Simulation summary

Compound  Symmetry  Functional  ΔE$_{f}$ [eV atom⁻¹]
HgBrCl  Pnma  r²SCAN+rVV10  -0.68